First-principles data

We ran PET-OMat-S (machine-learned potential) on the (100) surface of CaMnIrGe2 [I-4m2] (6.0 Å film) and found that its E$_{surf}$ is 1.27 J/m².

We ran r2SCAN meta-GGA on the (0001) Mo$_{6}$Nb surface [R-3m, rhombohedral] (film thickness 6.4 Å) and found that its E$_{surf}$ is 3.41 J/m².

We ran r²SCAN+rVV10 on the (100) surface of Hf2Ni2Sn [P42/mnm] (14.0 Å film) (remark: doubtful: it includes the strain energy of another functional's geometry) and found that its E$_{surf}$ is 2.32 J/m².

We ran SevenNet-0 (machine-learned potential) on the (11-20) Co$_{7}$Ir surface [R-3m, rhombohedral] (film thickness 3.8 Å) and found that its E$_{surf}$ is 2.58 J/m².

When the (100) Sn$_{2}$PbTe$_{3}$ surface [Immm, orthorhombic] (film thickness 4.5 Å) is calculated with N12 (remark: doubtful: it includes the strain energy of another functional's geometry), the E$_{surf}$ is 0.10 J/m².

When the (110) PdRh$_{2}$Ru surface [P4/mmm, tetragonal] (film thickness 3.8 Å) is calculated with MACE-MPA-0 (machine-learned potential), the E$_{surf}$ is 2.17 J/m².

When the (010) MgTe$_{2}$ surface [Pnnm, orthorhombic] (film thickness 7.0 Å) is calculated with HISS+SOC (remark: doubtful: it includes the strain energy of another functional's geometry), the E$_{surf}$ is 0.28 J/m².

We ran r2SCAN meta-GGA on the (0001) D024 Pt$_{3}$Zr surface (film thickness 16.2 Å) and found that its E$_{surf}$ is 2.00 J/m².

We ran vdW-DF2 on the (100) IrLaGe$_{2}$Si surface [I4mm, tetragonal] (film thickness 4.4 Å) (remark: doubtful: it includes the strain energy of another functional's geometry) and found that its E$_{surf}$ is 0.68 J/m².

We ran SevenNet-0 (machine-learned potential) on the (100) Al$_{2}$GaTi$_{3}$ surface [C2/m, monoclinic] (film thickness 8.4 Å) and found that its E$_{surf}$ is 1.84 J/m².

We ran DFT (PBEsol) on the (110) Bi$_{2}$In$_{6}$Au surface [P2/m, monoclinic] (film thickness 7.6 Å) and found that its E$_{surf}$ is 0.38 J/m².

When the (11-20) Y$_{2}$CS surface [P6$_{3}$/mmc, hexagonal] (film thickness 7.3 Å) is calculated with HSE06 hybrid DFT, the E$_{surf}$ is 1.47 J/m².

We ran r²SCAN+SOC on the (100) surface of BaIr2BAs [I4mm] (7.9 Å film) (remark: doubtful: it includes the strain energy of another functional's geometry) and found that its E$_{surf}$ is 1.22 J/m².

We ran MS1 on the (101) surface of Nb8Au [I4/mmm] (12.7 Å film) (remark: doubtful: it includes the strain energy of another functional's geometry) and found that its E$_{surf}$ is 2.49 J/m².

When the (110) surface of CaMgYZn [P4mm] (12.6 Å film) is calculated with HSE06 hybrid DFT (remark: doubtful: it includes the strain energy of another functional's geometry), the E$_{surf}$ is 0.82 J/m².

When the (110) GaCoSc$_{2}$ surface [Fm-3m, cubic] (film thickness 4.5 Å) is calculated with SOGGA (remark: not the ground state; doubtful: it includes the strain energy of another functional's geometry), the E$_{surf}$ is 1.36 J/m².

We ran r2SCAN meta-GGA on the (101) surface of Mg3Au2In [P4/mmm] (9.4 Å film) and found that its E$_{surf}$ is 0.96 J/m².

When the (10-10) InAu$_{3}$Sc$_{2}$ surface [P-3m1, trigonal] (film thickness 4.1 Å) is calculated with r2SCAN meta-GGA, the E$_{surf}$ is 1.21 J/m².

When the (10-10) Ni$_{5}$Pd surface [P-3m1, trigonal] (film thickness 4.4 Å) is calculated with HSE06 hybrid DFT (remark: doubtful: it includes the strain energy of another functional's geometry), the E$_{surf}$ is 1.66 J/m².

When the (11-20) Cd$_{2}$Mg$_{2}$Se$_{3}$Te surface [R3m, rhombohedral] (film thickness 4.3 Å) is calculated with r²SCAN+D3(BJ)-ATM (remark: doubtful: it includes the strain energy of another functional's geometry), the E$_{surf}$ is 0.41 J/m².

When the (010) GdSi surface [Pnma, orthorhombic] (film thickness 7.7 Å) is calculated with PBEsol+U (remark: doubtful: it includes the strain energy of another functional's geometry), the E$_{surf}$ is 1.28 J/m².

When the (100) GeTe surface [P4/m, tetragonal] (film thickness 11.1 Å) is calculated with r2SCAN meta-GGA, the E$_{surf}$ is 0.09 J/m².

We ran PET-OMat-S (machine-learned potential) on the (10-10) Ga$_{3}$Co$_{2}$RhZr$_{3}$ surface [P-62m, hexagonal] (film thickness 6.0 Å) and found that its E$_{surf}$ is 1.92 J/m².

When the (001) Rh$_{4}$Cr$_{3}$ surface [C2/m, monoclinic] (film thickness 11.6 Å) is calculated with r2SCAN meta-GGA, the E$_{surf}$ is 2.40 J/m².

We ran DFT (PBEsol) on the (10-10) Ag$_{2}$LaLiP$_{2}$ surface [P-3m1, trigonal] (film thickness 14.8 Å) and found that its E$_{surf}$ is 1.30 J/m².

When the (100) InScSr surface [P4/nmm, tetragonal] (film thickness 9.8 Å) is calculated with r²SCAN+SOC, the E$_{surf}$ is 0.91 J/m².

When the (001) Ga$_{4}$SiO$_{8}$ surface [C2/m, monoclinic] (film thickness 22.6 Å) is calculated with DFT (PBEsol), the E$_{surf}$ is 1.47 J/m².

We ran HSE06 hybrid DFT on the (100) Bi$_{2}$In$_{3}$Sr$_{2}$ surface [C2/m, monoclinic] (film thickness 5.6 Å) (remark: doubtful: it includes the strain energy of another functional's geometry) and found that its E$_{surf}$ is 0.37 J/m².

When the (101) Cu$_{9}$Ag surface [P4/mmm, tetragonal] (film thickness 5.1 Å) is calculated with HSE06 hybrid DFT (remark: doubtful: it includes the strain energy of another functional's geometry), the E$_{surf}$ is 1.40 J/m².

We ran PET-OMat-S (machine-learned potential) on the (100) Cu$_{2}$SrSiS$_{4}$ surface [I-42m, tetragonal] (film thickness 9.2 Å) and found that its E$_{surf}$ is 0.32 J/m².

We ran r2SCAN meta-GGA on the (110) PtRu surface [P4/mmm, tetragonal] (film thickness 11.4 Å) and found that its E$_{surf}$ is 2.61 J/m².

When the (10-10) surface of BeZn2STe2 [P63mc] (10.4 Å film) is calculated with PBEsol+D3 (remark: doubtful: it includes the strain energy of another functional's geometry), the E$_{surf}$ is 0.42 J/m².